Simulation summary

compound & system & method & VBM depth below vacuum [eV] \\
\hline
hafnium nitride iodide & isolated sheet, biaxial in-plane strain ε = -2% & optB88-vdW & 5.00 \\
GaS & sheet & PBE+D3(BJ) & 6.26 \\